Crystal, Symmetry, System, Functional, d_NN(He) in the bulk [Å], "q_Löwdin(He), bulk [e]"
niobium, No. 229, "He interstitial at the 1/2⟨111⟩ screw dislocation, b = 1/2⟨111⟩, line direction ⟨111⟩, defect spacing of 8.5 Å along the line", DFT (PBEsol), 1.99, 0.24